Computed values

Calculations on SiCl₂ adsorbed on the amorphous Al₂O₃ surface carrying 7.2 OH per square nanometre (undissociated, 0.90 molecules/nm²) with r²SCAN+rVV10 (remark: one small patch, and a learned potential made the glass; the surface is metastable, as it has a lower form; at best metastable, as a reacted form is lower in r2SCAN+rVV10; a bond of the surface opens) yield a min. d(Si–O), adsorbate Si to surface O of 1.81 Å, a shortest H···Cl hydrogen-bond distance (surface O-H donor) of 2.45 Å and a largest-magnitude change in Si-Cl bond length on adsorption (signed) of 0.130 Å.